Computed values

With PBE, we obtain for a (1 0 0) slab of orthorhombic ZnAuGe2 (space group Pmn21) (t_film = 6.0 Å) a near-Fermi-level density of states (DOS, window half-width ≈ 0.2 eV) of 0.345 states/eV per atom.
With PET-OMat-S (machine-learned potential), we obtain for hexagonal Y4Bi2S3 (space group P-6m2) a cell volume per atom of 28.7 Å³/atom.
With PBE, we obtain for neutral H at an interstitial site (H_i) in tetragonal Li6ZnO4 (space group P42/nmc) (pure-element reservoirs, 44-atom supercell) a formation enthalpy of 2.31 eV.
Measurements on bulk Au2Al (phase not stated) find a band gap of 0 eV (metallic, no gap). With LDA, we obtain for a (1 1 0) slab of MoSi2-type Au2Al (t_film = 11.7 Å) a calculated energy band gap of 0.00 eV.
Calculations on a (11-20) slab of rhombohedral HfSiC2 (space group R3m) (t_film = 9.9 Å) with HSE06@PBE yield an ionization potential of 4.12 eV.
With r2SCAN, we obtain for orthorhombic Mg2SnS3 (space group Immm) a lattice constant a of 3.794 Å, a unit cell dimension b of 5.535 Å and a unit-cell edge length c of 11.57 Å.
Measurements on GaSb (F-43m) find an electron affinity of 4.03 eV. With r2SCAN, we obtain for a (10-10) slab of wurtzite GaSb (space group P63mc) (t_film = 11.4 Å) an E_vac − E_CBM of 4.02 eV.
With MACE-MPA-0 (machine-learned potential), we obtain for a (11-20) slab of trigonal ordered Ge0.25Si0.75 (space group P3m1) (hydrogen-terminated film, 15.6 Å thick) a surface energy γ relative to the bulk crystal and gas-phase H2 of 0.081 J/m².